DFT results

According to r²SCAN, the neutral tellurium vacancy (site 1 of 3) in Pb6S2SeTe3 (No. 5) (supercell size: 36 atoms, reference: pure elements) has a ΔE_f of 2.20 eV.

According to GGA-PBEsol, the neutral boron vacancy in YFe2BSi (No. 107) (supercell size: 25 atoms, reference: pure elements) (remark: doubtful: it relaxed to a cell whose proportions differ from the given one's by over 8%) has a ΔE_f of 2.95 eV.

According to r²SCAN, a neutral native oxygen interstitial in Ca2BiTaO6 (No. 148) (supercell size: 30 atoms, reference: pure elements) (remark: doubtful: the cells may differ in a second way, such as a distortion that only some of them made, so their differences needn't come from the stated change) has a ΔE_f of 0.27 eV.

According to MACE-MPA-0 (machine-learned potential), neutral arsenic on the magnesium site (site 1 of 3) in CsMg3CdAs3 (No. 25) (supercell size: 32 atoms, reference: pure elements) has a ΔE_f of 1.84 eV.

At the GGA-PBEsol level, neutral tin on the silver site (site 1 of 6) in Ag15InSn4 (No. 123) (supercell size: 40 atoms, reference: pure elements) (remark: doubtful) shows a ΔE_f of 0.35 eV.

According to GGA-PBEsol, a neutral native gallium interstitial in Ca2Zn7Ga (No. 115) (supercell size: 30 atoms, reference: pure elements) (remark: doubtful) has a ΔE_f of 1.28 eV.

According to HSE, a neutral native indium interstitial in Ag6InSb (No. 123) (supercell size: 32 atoms, reference: pure elements) (remark: doubtful: it includes the strain energy of another functional's geometry) has a ΔE_f of 2.53 eV.

According to MACE-MPA-0 (machine-learned potential), the neutral nickel vacancy in PdNiIn2 (No. 225) (supercell size: 32 atoms, reference: pure elements) has a ΔE_f of -0.13 eV.

According to r2SCAN+SOC, a neutral native zirconium interstitial in Hf3ZrIn3 (No. 176) (supercell size: 28 atoms, reference: pure elements) (remark: doubtful: it includes the strain energy of another functional's geometry) has a ΔE_f of 4.00 eV.

At the HSE level, the neutral selenium vacancy (site 1 of 3) in SnGe6Se3Te4 (No. 8) (supercell size: 42 atoms, reference: pure elements) (remark: doubtful: it includes the strain energy of another functional's geometry) shows a ΔE_f of 2.90 eV.

According to HSE, a neutral native scandium interstitial in ScMnAsO (No. 129) (supercell size: 32 atoms, reference: pure elements) (remark: doubtful: it includes the strain energy of another functional's geometry) has a ΔE_f of 1.45 eV.

According to r²SCAN, a neutral Sb-on-Al antisite in Ga3AlPSb3 (Pmm2) (32-atom cell, from the pure elements) has a ΔE_f of 1.84 eV.

According to HSE, neutral yttrium on the palladium site (site 1 of 3) in Y2Pd4Ga3Ge (No. 115) (supercell size: 30 atoms, reference: pure elements) (remark: doubtful: it includes the strain energy of another functional's geometry) has a ΔE_f of 1.74 eV.

At the rev-vdW-DF2 level, the neutral platinum vacancy (site 3 of 3) in HfPt3Se6Te2 (No. 156) (supercell size: 36 atoms, reference: pure elements) (remark: doubtful: it includes the strain energy of another functional's geometry) shows a ΔE_f of 2.40 eV.

According to PET-OMAD-S (machine-learned potential), a neutral Ge vacancy (site 1 of 4) in Sn3Ge4Si5 (P1) (24-atom cell, from the pure elements) has a ΔE_f of 1.46 eV.

At the r²SCAN level, the neutral zirconium vacancy in Zr2InGa2 (No. 127) (supercell size: 30 atoms, reference: pure elements) shows a ΔE_f of 2.43 eV.